Calculated properties

Task: estimate the HSE06 + transition-state theory with a kT/h prefactor result for a Si dangling bond (backed by two O and one Ge) near the interface of SiO2 on Ge(001) (1.1 Å into the amorphous SiO2 from interface 2, total charge 0, reaction: Si• + HCl → Si-Cl + H) (remark: one path at one site in one model; not checked against measurements).
Answer: common logarithm of the forward rate coefficient in s⁻¹, with zero-point correction, at 125 °C 9.1 and common logarithm of the forward rate coefficient in s⁻¹, with zero-point correction, at 400 °C 10.9

Q: What does HSE06 + transition-state theory with a kT/h prefactor give for an O vacancy near the nitrided SiO$_{2}$/4H-SiC interface (polar faces) (2.3 Å into the amorphous SiO2 from interface 1, the Si face, (0001), of 4H-SiC against nitrided SiO2, total charge +1, reaction: Si-H-Si → Si-Si + H on a nearby anion) (remark: one path at one site in one model; a higher saddle may be missing; not checked against measurements)?
A: The common logarithm of the forward rate coefficient in s⁻¹, with zero-point correction, at 125 °C is -21.8 and the common logarithm of the forward rate coefficient in s⁻¹, with zero-point correction, at 400 °C is -7.4.

Q: What does r2SCAN + transition-state theory with a kT/h prefactor give for an O vacancy near the interface of SiO2 on the polar faces of GaN (2.8 Å into the amorphous SiO2 from interface 2, the N face, (000-1), of GaN against SiO2, total charge 0, reaction: Si-Si + H2 → Si-H + H-Si) (remark: one path at one site in one model; not checked against measurements)?
A: The common logarithm of the forward rate coefficient in s⁻¹, with zero-point correction, at 125 °C is -1.7, the common logarithm of the forward rate coefficient in s⁻¹, with zero-point correction, at 400 °C is 4.5, the log10 k_−1 (k_−1 in s⁻¹, reverse step, ZPE-corrected) at 125 °C is -20.9 and the log10 k_−1 (k_−1 in s⁻¹, reverse step, ZPE-corrected) at 400 °C is -6.9.

Task: estimate the HSE06 + transition-state theory with a kT/h prefactor result for a normal near-interface Hf-O bond in the o-HfO$_{2}$(100) on a-SiO$_{2}$ system (0.6 Å into the orthorhombic HfO2 from interface 1, total charge 0, reaction: Hf-O + HF → Hf-F + H-O) (remark: one path at one site in one model; not checked against measurements).
Answer: common logarithm of the forward rate coefficient in s⁻¹, with zero-point correction, at 125 °C 7.9, common logarithm of the forward rate coefficient in s⁻¹, with zero-point correction, at 400 °C 10.2, log10 k_−1 (k_−1 in s⁻¹, reverse step, ZPE-corrected) at 125 °C 6.1 and log10 k_−1 (k_−1 in s⁻¹, reverse step, ZPE-corrected) at 400 °C 9.1

Q: What does HISS + transition-state theory with a kT/h prefactor give for a germanium dangling bond with three silicon neighbors near the interface between SiO$_{2}$ and relaxed Si$_{0.75}$Ge$_{0.25}$(001) (0.5 Å into the Si0.75Ge0.25 from interface 2, total charge 0, reaction: Ge-H → bare Ge + H in a nearby bond) (remark: one path at one site in one model; more than one step, with one saddle converged; the same calculation in HSE06 missed its lab check)?
A: The common logarithm of the forward rate coefficient in s⁻¹, with zero-point correction, at 125 °C is -19.3 and the common logarithm of the forward rate coefficient in s⁻¹, with zero-point correction, at 400 °C is -5.9.

Q: What does RPBE + transition-state theory with a kT/h prefactor give for an oxygen vacancy close to the Si(001)–SiO$_{2}$ interface in structural model 3 (0.9 Å into the Si from interface 1, total charge 0, reaction: Si-Si + H2O → Si-OH + H-Si) (remark: one path at one site in one model; the bonds that change differ from those named; the reactants have a lower arrangement; not checked against measurements)?
A: The common logarithm of the forward rate coefficient in s⁻¹, with zero-point correction, at 125 °C is 7.7 and the common logarithm of the forward rate coefficient in s⁻¹, with zero-point correction, at 400 °C is 10.1.

Q: What does HISS + transition-state theory with a kT/h prefactor give for near-interface Ge dangling bond (back bonds: 2 Ge, 1 O) in GeO$_{2}$ on Ge(001) (0.9 Å into the Ge from interface 1, total charge -1, reaction: Ge-H → H in one of that atom's back bonds) (remark: one path at one site in one model; a carrier stays in the bands, so the reacting atoms have another charge; not checked against measurements)?
A: The common logarithm of the forward rate coefficient in s⁻¹, with zero-point correction, at 125 °C is -7.2, the common logarithm of the forward rate coefficient in s⁻¹, with zero-point correction, at 400 °C is 1.3, the log10 k_−1 (k_−1 in s⁻¹, reverse step, ZPE-corrected) at 125 °C is 4.3 and the log10 k_−1 (k_−1 in s⁻¹, reverse step, ZPE-corrected) at 400 °C is 8.0.

Task: estimate the r2SCAN + transition-state theory with a kT/h prefactor result for a Si dangling bond (backed by three Si) near the interface of Al2O3 on Si(001) (0.5 Å into the Si from interface 2, the lower (001) face of Si against Al2O3, total charge 0, reaction: Si-F + H2O → Si-OH + HF) (remark: one path at one site in one model; not checked against measurements).
Answer: common logarithm of the forward rate coefficient in s⁻¹, with zero-point correction, at 125 °C -3.5, common logarithm of the forward rate coefficient in s⁻¹, with zero-point correction, at 400 °C 3.4, log10 k_−1 (k_−1 in s⁻¹, reverse step, ZPE-corrected) at 125 °C 0.5 and log10 k_−1 (k_−1 in s⁻¹, reverse step, ZPE-corrected) at 400 °C 5.8

Task: estimate the RPBE + transition-state theory with a kT/h prefactor result for an As dangling bond (backed by two Ga and one As) near the interface of Al2O3 on As-terminated GaAs(001) (1.2 Å into the GaAs from interface 1, the upper As-terminated (001) face of GaAs against Al2O3, total charge 0, reaction: As-H → bare As + H in a nearby bond) (remark: one path at one site in one model; not checked against measurements).
Answer: common logarithm of the forward rate coefficient in s⁻¹, with zero-point correction, at 125 °C 1.5 and common logarithm of the forward rate coefficient in s⁻¹, with zero-point correction, at 400 °C 6.4